Computed values

1. Ga_Hf point defect close to the interface of amorphous HfO₂ on amorphous InGaZnO₄, 0.6 Å into the amorphous HfO2 from interface 2, at a site bonded to 8 O: r²SCAN (remark: one site in one model; the glass itself may hold the carrier; involves a charge at which the stack's own anions bond to each other; the same calculation in HSE06 missed its lab check) thermodynamic charge-state transition energy (+1/-1) measured from the valence band top of amorphous InGaZnO₄ 0.67 eV